Simulation summary

Compound	Symmetry	Case	Theory	Remark	Result
Al4GaN2P3	I-4m2	(100) facet, 7.2 Å thick film	PBEsol	-	surface energy 0.91 J/m²
AgCu2PS4	Pmn21	-	HSE12s	-	theoretical widest gap near the Fermi level 2.758 eV; theoretical gap between filled and empty levels 2.758 eV
Nb5Au2	I4/mmm	neutral Nb-on-Au antisite, 35-atom cell, Au-rich	r2SCAN	-	formation energy 0.96 eV
Ag2Ni7	P-31m	-	rVV10	-	density of states within about 0.4 eV of the Fermi level 1.412 states/eV per atom; spin polarisation near the Fermi level -60.48 %; largest spin moment on one atom 0.601 μB
NaSr2Ta3O9	P-3m1	neutral Sr-on-Ta antisite (site 1 of 2), 45-atom cell, from the pure elements	HSE06	doubtful: it includes the strain energy of another functional's geometry	formation energy 0.09 eV
Ni3GeSe4	I-42m	-	r2SCAN	-	density of states within about 0.4 eV of the Fermi level 0.770 states/eV per atom
Al6PtSr	P4/mmm	v(Pt)^{×} center, 32-site supercell	r2SCAN	-	density of states within about 0.4 eV of the Fermi level 0.283 states/eV per atom
HfO2	Pbcn	-	TPSS	doubtful	hole mass (harmonic mean over directions) 3.570 m_e
MgNbCo2	-	(110) film, about 11 Å thick, with Ag for the outermost Mg	HSEsol	-	theoretical band gap 0.00 eV
SrLa2Cu6	P6/mmm	-	HSE06	doubtful: it includes the strain energy of another functional's geometry	formation energy -0.14 eV per atom
Bi2Ca2RbCs	P4mm	v(Bi)^{×} center (site 1 of 2), 24-atom cell, chemical potentials of the pure elements	PBEsol	-	formation energy 3.23 eV
ScGeTe3	P21/m	-	HSE06	-	theoretical band gap 0.00 eV
ZrCu2STe2	C2/m	-	MACE-MPA-0 (machine-learned potential)	-	volume 23.8 Å³ per atom
HgRbBr3	C2/m	(001) facet, 20.4 Å thick film	HSE06	-	surface energy 0.05 J/m²
Al3Pd2Sc3Si	P31m	Au(Pd) center, 1 of 12 replaced	OFR2	doubtful: it includes the strain energy of another functional's geometry	substitution energy 0.31 eV
LuMn2Ge2	I4/mmm	(100) surface, 7.7 Å film	r2SCAN	doubtful	work function 4.45 eV
Ga4InPt3La2	C222	Pb(Ga) center (site 1 of 3), 1 of 12 replaced	r²SCAN+rVV10	-	substitution energy 1.15 eV
Al2Ba3Ge4	C2/m	(010) facet, 8.7 Å thick film	HSE06	doubtful	theoretical smallest direct gap 0.239 eV
Rh3Mn2Ge	Cmmm	(010) facet, 19.2 Å thick film	HSE06	-	theoretical band gap 0.00 eV
Al2Ga3N2P3	Cm	v(Ga)^{×} center (site 1 of 3), 30-site supercell	r2SCAN	-	net spin moment of the cell 1 μB; largest spin moment on one atom 0.394 μB
NiPdCoFe	P4mm	v(Ni)^{×} center, 32-atom cell, chemical potentials of the pure elements	PET-OMat-S (machine-learned potential)	-	formation energy 1.75 eV
AlYSi	P31m	v(Si)^{×} center (next to 3 Al and 6 Y), 27-site supercell	HSE06	-	density of states within about 0.4 eV of the Fermi level 0.418 states/eV per atom
BiAgPd6	P4/mmm	-	PET-OMat-S (machine-learned potential)	-	shear modulus (Hill average) 31.49 GPa; Young's modulus (Hill average) 87.54 GPa; elastic constant C11 194.8 GPa; elastic constant C12 83.34 GPa; elastic constant C13 120.3 GPa; elastic constant C33 156.5 GPa
CuCoRu2	P-6m2	(11-20) facet, 3.9 Å thick film	LDA	-	density of states within about 0.2 eV of the Fermi level 1.455 states/eV per atom; spin polarisation near the Fermi level -16.99 %; largest spin moment on one atom 1.705 μB